Computed values

With r2SCAN ΔSCF on r2SCAN+rVV10 geometries, we obtain for a surface Si atom (bonded to Cl, Si and Ge, and to 2 F of the adsorbate; 1.7 Å below the adsorbate-free surface's top heavy atom) beside reacted XeF2 (split into Xe (with no bond to the surface), F (on Ge and Si) and F (on Si)) on Si0.5Ge0.5(100)-(2×1):Cl with one Cl per dimer atom (adsorption density 0.82 nm⁻²) (remark: its lab check passed, but had no case like this; one random arrangement of the alloy; other products may be lower) a Si 2p3/2 BE (vs. E_vac of the adsorbate-free surface, one-point calibration to experiment) of 107.68 eV, a Si 2p3/2 chemical shift referenced to the substrate's own Si 2p3/2 line of 2.37 eV, an initial-state contribution to the Si 2p3/2 core-level shift relative to the substrate peak of 1.64 eV and a final-state (screening) contribution to the Si 2p3/2 binding energy shift from the substrate line of 0.73 eV.
With PBEsol ΔSCF on r2SCAN+rVV10 geometries, we obtain for a surface Si atom (bonded to 4 Ti and 2 Si, and to S of the adsorbate; level with the adsorbate-free surface's top heavy atom) beside intact adsorbed COS on clean C54-TiSi2(001) (adsorption density 0.64 nm⁻²) (remark: its lab check passed, but had no case like this; the thin slab distorts; the surface is metastable, as it has a lower form; partly dissociated, with a bond stretched by over 18%) a Si 2p3/2 BE (vs. E_F, one-point calibration to experiment) of 99.93 eV and a Si 2p3/2 chemical shift referenced to the substrate's own Si 2p3/2 line of 0.78 eV.
Calculations on a Si atom (bonded to 3 H and Si; 1.5 Å above the adsorbate-free surface's top heavy atom) of intact adsorbed Si2H6 on fluorinated (-111) facet of m-HfO2 (θ_F = 18.3 nm⁻²) (adsorption density 0.76 nm⁻²) with r2SCAN ΔSCF on r2SCAN+rVV10 geometries (remark: its lab check passed, but had no case like this; the surface is metastable, as it has a lower form) yield a Si 2p3/2 BE (vs. E_vac of the adsorbate-free surface, one-point calibration to experiment) of 106.63 eV.
With PBEsol ΔSCF on r2SCAN+rVV10 geometries, we obtain for a Si atom (in a molecule with no bond to the surface; bonded to H, 2 O and C) of intact adsorbed SiHMe(OEt)2 on α-cristobalite SiO2(101) with 4.9 single silanols per nm² (coverage 0.61 per nm²) (remark: its lab check passed, but had no case like this) a Si 2p3/2 BE (vs. E_vac of the adsorbate-free surface, one-point calibration to experiment) of 107.45 eV and a Si 2p3/2 chemical shift referenced to the substrate's own Si 2p3/2 line of -0.95 eV.
Calculations on a surface Si atom (bonded to 3 N, and to C of the adsorbate; 1.2 Å below the adsorbate-free surface's top heavy atom) beside reacted AlEt3 (split into C4H10AlF (with F from the slab, on F) and C2H5 (on Si)) on β-Si3N4(0001) slab with 6.0 F and 6.0 NH per nm² on its surface (adsorption density 0.67 nm⁻²) with r2SCAN ΔSCF on r2SCAN+rVV10 geometries (remark: its lab check passed, but had no case like this; other products may be lower) yield a Si 2p3/2 BE (vs. E_vac of the adsorbate-free surface, one-point calibration to experiment) of 106.40 eV, a Si 2p3/2 chemical shift referenced to the substrate's own Si 2p3/2 line of -0.39 eV, an initial-state contribution to the Si 2p3/2 core-level shift relative to the substrate peak of -0.51 eV and a final-state (screening) contribution to the Si 2p3/2 binding energy shift from the substrate line of 0.12 eV.
With r2SCAN ΔSCF on r2SCAN+rVV10 geometries, we obtain for a surface Si atom (bonded to 2 H and 2 Si; 0.1 Å above the adsorbate-free surface's top heavy atom) beside adsorbed atomic H on H/Si(100)-(2×1) (1 ML, one H per dimer atom) (adsorption density 0.85 nm⁻²) (remark: its lab check passed, but had no case like this; a bond of the surface opens) a Si 2p3/2 BE (vs. E_vac of the adsorbate-free surface, one-point calibration to experiment) of 104.29 eV, a Si 2p3/2 chemical shift referenced to the substrate's own Si 2p3/2 line of 0.44 eV, an initial-state contribution to the Si 2p3/2 core-level shift relative to the substrate peak of -0.09 eV and a final-state (screening) contribution to the Si 2p3/2 binding energy shift from the substrate line of 0.53 eV.
With PBEsol ΔSCF on r2SCAN+rVV10 geometries, we obtain for a Si atom (in ClH2Si; bonded to 2 H and Cl, and to 4 Cu of the surface) of the adsorbed product of the step SiH2Cl2 → SiH2Cl* + Cl* on clean Cu(100) (adsorption density 0.99 nm⁻²) (remark: its lab check passed, but had no case like this; the product may have lower forms) a Si 2p3/2 BE (vs. E_F, one-point calibration to experiment) of 100.54 eV.